Calculated properties

compound, symmetry, theory, remark, result
PdIrZr6, "I4/mmm, #139", DFT-r2SCAN, "metallic, and in good metals electrons carry most of the heat", electronic thermal conductivity by Wiedemann Franz at 300 K 13 W/(m K); bulk over shear modulus 2.42; longitudinal sound speed 4.70 km/s; transverse sound speed 2.42 km/s; mean sound speed 2.71 km/s; Debye temperature 295 K; minimum lattice thermal conductivity 0.71 W/(m K)
CaF2-type Al2Pt, -, DFT-r2SCAN, "metallic, and in good metals electrons carry most of the heat", electronic thermal conductivity by Wiedemann Franz at 300 K 110 W/(m K); bulk over shear modulus 3.22; longitudinal sound speed 5.01 km/s; transverse sound speed 2.35 km/s; mean sound speed 2.64 km/s; Debye temperature 305 K; minimum lattice thermal conductivity 0.81 W/(m K)
Al5CuY3, "P-62m, #189", DFT-r2SCAN, "metallic, and in good metals electrons carry most of the heat", electronic thermal conductivity by Wiedemann Franz at 300 K 19 W/(m K); bulk over shear modulus 1.42; longitudinal sound speed 6.16 km/s; transverse sound speed 3.71 km/s; mean sound speed 4.10 km/s; Debye temperature 448 K; minimum lattice thermal conductivity 1.0 W/(m K)
AlInPd2, "P4/mmm, #123", DFT-r2SCAN, "metallic, and in good metals electrons carry most of the heat", electronic thermal conductivity by Wiedemann Franz at 300 K 85 W/(m K); bulk over shear modulus 3.09; longitudinal sound speed 4.74 km/s; transverse sound speed 2.25 km/s; mean sound speed 2.53 km/s; Debye temperature 300 K; minimum lattice thermal conductivity 0.82 W/(m K)
BaMgAu2Ga, I-4m2, DFT-r2SCAN, "metallic, and in good metals electrons carry most of the heat", electronic thermal conductivity by Wiedemann Franz at 300 K 25 W/(m K); bulk over shear modulus 3.73; longitudinal sound speed 2.96 km/s; transverse sound speed 1.32 km/s; mean sound speed 1.49 km/s; Debye temperature 153 K; minimum lattice thermal conductivity 0.37 W/(m K)
Ga2Mg3La, "C2/m, #12", DFT-r2SCAN, "metallic, and in good metals electrons carry most of the heat", electronic thermal conductivity by Wiedemann Franz at 300 K 20 W/(m K); bulk over shear modulus 1.54; longitudinal sound speed 4.88 km/s; transverse sound speed 2.88 km/s; mean sound speed 3.19 km/s; Debye temperature 334 K; minimum lattice thermal conductivity 0.73 W/(m K)
Al2MoW5, "P-4m2, #115", DFT-r2SCAN, "metallic, and in good metals electrons carry most of the heat", electronic thermal conductivity by Wiedemann Franz at 300 K 32 W/(m K); bulk over shear modulus 1.75; longitudinal sound speed 5.65 km/s; transverse sound speed 3.22 km/s; mean sound speed 3.58 km/s; Debye temperature 429 K; minimum lattice thermal conductivity 1.1 W/(m K)
Sn3Pt2, "P63/mmc, #194", DFT-r2SCAN, "metallic, and in good metals electrons carry most of the heat", electronic thermal conductivity by Wiedemann Franz at 300 K 49 W/(m K); bulk over shear modulus 3.38; longitudinal sound speed 3.81 km/s; transverse sound speed 1.75 km/s; mean sound speed 1.98 km/s; Debye temperature 211 K; minimum lattice thermal conductivity 0.52 W/(m K)
GaZn3Ni3, "R-3m, #166", DFT-r2SCAN, "metallic, and in good metals electrons carry most of the heat", electronic thermal conductivity by Wiedemann Franz at 300 K 47 W/(m K); bulk over shear modulus 2.86; longitudinal sound speed 5.12 km/s; transverse sound speed 2.50 km/s; mean sound speed 2.81 km/s; Debye temperature 356 K; minimum lattice thermal conductivity 1.0 W/(m K)
PdSrSb, "P-6m2, #187", r2SCAN+rVV10, "metallic, and in good metals electrons carry most of the heat", electronic thermal conductivity by Wiedemann Franz at 300 K (r2SCAN) 35 W/(m K); bulk over shear modulus 2.41; longitudinal sound speed 3.81 km/s; transverse sound speed 1.97 km/s; mean sound speed 2.20 km/s; Debye temperature 219 K; minimum lattice thermal conductivity 0.48 W/(m K)
HfNbSnC, P-3m1, DFT-r2SCAN, "metallic, and in good metals electrons carry most of the heat", electronic thermal conductivity by Wiedemann Franz at 300 K 37 W/(m K); bulk over shear modulus 1.67; longitudinal sound speed 5.34 km/s; transverse sound speed 3.08 km/s; mean sound speed 3.42 km/s; Debye temperature 399 K; minimum lattice thermal conductivity 0.98 W/(m K)
Rh2Al5, P63/mmc, DFT-r2SCAN, "metallic, and in good metals electrons carry most of the heat", electronic thermal conductivity by Wiedemann Franz at 300 K 32 W/(m K); bulk over shear modulus 1.67; longitudinal sound speed 6.91 km/s; transverse sound speed 3.99 km/s; mean sound speed 4.43 km/s; Debye temperature 534 K; minimum lattice thermal conductivity 1.4 W/(m K)